Calculated properties

According to r²SCAN, polar orthorhombic (Pca21) Hf0.5Zr0.5O2 with Nd on 18.8% of the cation sites and compensating vacancies on 4.69% of the O sites (stress-free, one quasi-random Hf13Zr13Nd6O61 cell, single domain, axis 1 the long one and 3 along the polarization as counted from fluorite) (remark: not checked against measurements; the polar phase is strongly distorted) has an elastic constant C11 of 314 GPa, an elastic constant C22 of 365 GPa, an elastic constant C33 of 362 GPa, an elastic constant C23 of 122 GPa, an elastic constant C13 of 101 GPa and an elastic constant C12 of 118 GPa. According to r²SCAN, O trapped at a vacancy in Os (P63/mmc) (O next to 3 Os) has a shortest O-Os distance of 2.00 Å and a distance of O from the nearest ideal Os site (a vacated one) of 1.01 Å. According to LAK on r2SCAN geometries, an O atom (bonded to 1 In and 2 Ga; 3.77 Å from the defect) at interstitial H (charge -1; as H on metal; nearest metals Ga at 1.6 Å, Zn at 1.8 Å, Ga at 3.0 Å, Ga at 3.3 Å and Zn at 3.4 Å) in a-InGaZnO (In:Ga:Zn = 1:3:2) (remark: such values missed their lab check; a learned potential made the glass; usually not the lowest form at this charge) has a quadrupole coupling C_Q of ¹⁷O of 4.78 MHz. At the r²SCAN level, an O atom (bonded to 2 In and 1 Ga; 3.48 Å from the defect) at interstitial H (charge +1; as a hydroxyl; nearest metals Zn at 2.4 Å, In at 2.6 Å, Ga at 2.6 Å, In at 2.8 Å and In at 3.1 Å) in amorphous In-Ga-Zn oxide (In:Ga:Zn = 5:1:3) (remark: such values missed their lab check; a learned potential made the glass) shows a quadrupole coupling C_Q of ¹⁷O of 4.45 MHz and a field-gradient asymmetry η of 0.22. According to r2SCAN+rVV10//rev-vdW-DF2, the reaction Ru(CH2CHCHCH2)(PhEt)(g) + 16 CH3CH(CH3)OH(g) → Ru(s) + 16 CH3C(CH3)O(g) + 12 CH4(g) (PhEt: ethylbenzene) (remark: this method missed its lab check, putting depositions too far uphill) has an electronic reaction energy of -0.90 eV, a reaction free energy with each gas at 1 bar (200 °C) of -11.50 eV, a reaction free energy with each gas at 1 bar (300 °C) of -13.37 eV and a reaction free energy with each gas at 1 bar (400 °C) of -15.23 eV. According to DD-PBE0 on HSE06 geometries, Asᵢ in c-Si (charge 0, spin 1/2, about Cs symmetry, nucleus: As with 3 Si at 2.27 to 2.71 Å, part of the defect and with the most spin) (remark: the isotropic part lacks core polarization) has an isotropic ⁷⁵As hyperfine coupling a of -8.59 MHz and an axial ⁷⁵As hyperfine coupling b (A∥ = a + 2b) of 133 MHz. According to rev-vdW-DF2, NbCl₅(ads) on clean W(110) (coverage 0.88 per nm², intact) (remark: at best metastable, as a reacted form is lower in r2SCAN+rVV10) has a shortest bond from adsorbate Nb to surface W of 2.70 Å. At the RPBE on rescaled r2SCAN geometries level, the substitutional-interstitial Ti-O pair (Ti on the Al site) in CuAl₂ (#140) (θ phase structure, 96-site supercell, 2.05 Å apart, sharing no host neighbours, O beside 3 Al) (remark: not checked against measurements; the interaction reaches far, so further shells and periodic images may matter; may not be converged with the k-mesh) shows a binding energy (positive if they attract) of 0.032 eV. At the rev-vdW-DF2 level, Cl/Ir(100) (1.7 Cl atoms/nm², most stable site) (remark: the real surface reconstructs, unlike this one) shows a largest displacement of a host atom of 0.10 Å and a strain energy of the host lattice of 0.11 eV. According to transition-state theory on CCSD(T)//PBE0-D3(BJ), the gas-phase reaction PH2(tBu) + NH3 → PH2(NH2) + isobutane (remark: not checked against measurements; the barrier from the reactants' complex may be much higher) has a log10 of the rate per molecule in s⁻¹ under 100 Pa of the co-reactant (200 °C) of -29.7, a log10 of the rate per molecule in s⁻¹ under 100 Pa of the co-reactant (300 °C) of -24.1 and a log10 of the rate per molecule in s⁻¹ under 100 Pa of the co-reactant (400 °C) of -20.1. According to ωB97M-V without VV10//ωB97X-D3(BJ), gaseous P(NH2)2 (name: diamidophosphorus) has a dipole moment of 1.05 D. According to r²SCAN, the H-decorated Si dangling-bond defect (two Si-Si back bonds, one Si-O back bond) close to the Si(001)-HfO₂ interface (0.5 Å into the Si from interface 1, the upper (001) face of Si against HfO2) (remark: one site in one model; a lower structure may be missing; the same calculation in HSE06 missed its lab check) has a passivation reaction energy (negative if exothermic) exchanging atoms with H2 molecules (Fermi level at mid-gap of Si) of -1.29 eV. According to r2SCAN+rVV10, the band of the C-C stretch of CH3 bonded to C (mixed with the N-C stretch of CH3 bonded to N; rock of CH3 bonded to C; the lower in wavenumber of 2 such; one mode per cell) at the reacting site after the step O-H* + Hf(NEtMe)4 → O-Hf(NEtMe)3* + HNEtMe on (OH + H)/Ge(100)-(2×1) with one pair on every dimer and all pairs oriented alike along the row (1.3 nm² cell) (remark: the product may have lower forms) has a harmonic wavenumber of 1002 cm-1. According to ωB97M-V//r2SCAN+rVV10, the reaction N-H* + Mo(NtBu)2(NMe2)2 → N-Mo(NtBu)2(NMe2)* + HNMe2 (Mo(NtBu)2(NMe2)2 = bis(tert-butylimido)bis(dimethylamido)molybdenum) at a full inhibitor layer of acetic acid (bound by AcOH + NH2* → C2H3O2* + NH3; 4.3 per nm²), less one molecule per cell, on amorphous Si₃N₄ with surface densities of 4.3 NH₂ and 4.3 NH per nm² (1.16 nm² cell) (remark: not checked against measurements; its edge-sharing tetrahedra may be unusually reactive; one patch of a glass that a learned potential made; the separated products may be too high; the slab has a lower form) has a reaction energy (from the separated reactants to the separated products) of -0.59 eV. According to PBEsol on rescaled r2SCAN geometries, the substitutional-interstitial Cl-H pair (Cl on the Cu site) in Cu (#225) (108-site supercell, 2.46 Å apart, sharing no host neighbours, H beside 5 Cu) (remark: not checked against measurements) has a binding energy (positive if they attract) of 0.041 eV. At the harmonic transition-state theory on RPBE//rev-vdW-DF2 level, the surface reaction SiH₃SiH₂SiH₂_ads → SiH₃SiH₂_ads + SiH₂_ads on Mo₅Si₃(110), Si termination shows a log10 of the backward rate constant in s⁻¹ (300 °C, per site at unit coverages) of 0.4. According to RPBE-D3//r2SCAN+rVV10, aniline adsorbed on GaN(0001), with OH on three in four of the top Ga atoms and H2O on the rest (coverage 0.95 per nm², intact) (remark: not checked against measurements; the slab has an unscreened polarization field; the surface is metastable, as it has a lower form; at best metastable, as a reacted form is lower in r2SCAN+rVV10) has an adsorption energy (negative if bound) of -0.65 eV. At the G0W0@r2SCAN + r2SCAN relaxation energies level, Niᵢ in HfO₂ (#29) (remark: a lower state may be missing; less sure for a partly filled d or f shell; the host's gap may be too narrow; not converged with the cell's size; not checked against measurements) shows a transition level above valence band (+1/0) of 4.21 eV and a transition level above valence band (0/-2) of 5.21 eV. According to r2SCAN+rVV10, t-phase Hf₀.₅Zr₀.₅O₂ (P42/nmc) with 3.12% Mg (cation-site basis) and 1.56% compensating O vacancies (O-site basis) (clamped to the polar phase's (111) plane at +2% biaxial strain, in its own lowest orientation, one quasi-random Zr16Hf15MgO63 cell) (remark: this method missed its lab check; the tetragonal cell is distorted, and is tetragonal only on average) has an energy relative to the polar Pca21 film of 14.1 meV per formula unit. At the r²SCAN level, Cu on Zn's site next to a vacancy of Zn in wurtzite ZnO (P63mc) (in the lowest form on its migration path) (remark: a rival form or path lies close; not checked against measurements) shows a relaxation volume (charge -2, Fermi level at the valence band top) of -0.5 Å³ and a relaxation volume (charge -2, Fermi level at the conduction band bottom) of -3.8 Å³. According to LAK on r2SCAN geometries, an O atom (bonded to 3 Ga; 3.04 Å from the defect) at an O vacancy holding one H (charge +1; as H on metal; the missing O was bonded to 3 Ga; nearest metals Ga at 1.8 Å, Ga at 1.9 Å, Ga at 2.4 Å, Ga at 3.3 Å and Ga at 3.6 Å) in am-Ga₂O₃ (remark: such values missed their lab check; a learned potential made the glass) has a quadrupole coupling C_Q of ¹⁷O of 5.79 MHz. According to ωB97X-D3(BJ), a ligand-transfer intermediate in the gas-phase reaction NbI₅ + BH₃ → NbHI₄ + BH₂I (singlet, with both the old and the new bonds) has an entropy at 298 K and 1 bar relative to the separated reactants of -152.3 J/(mol K), a Nb-B distance (additional bond between the two reactants) of 2.77 Å, a Nb-B Mayer bond order (additional bond between the two reactants) of 0.22 and a total Hirshfeld charge on the first reactant's atoms of 0.26 e. At the rev-vdW-DF2 level, an ordered monolayer of the phosphonic acid C10H6F17O3P (R-PO(OH)2 → RPO3H* + ½ H2, R = 1H,1H,2H,2H-perfluorodecyl) on pristine Ta(110) (remark: not checked against measurements; a small difference, which magnifies errors) shows a reaction energy per added molecule (on going from 2.61 to 3.26 per nm², negative if favourable) of -2.8 eV and a reaction energy per added molecule (on going from 3.26 to 3.72 per nm², negative if favourable) of -3.7 eV. At the r2SCAN+rVV10 level, TiO₂ in the rutile structure with In on 1 of the Ti sites and Li on 1 of the interstitial sites in 8 formula units (lowest arrangement found, stress-free, space group P1) (remark: not checked against measurements) shows a calculated band gap of 2.59 eV.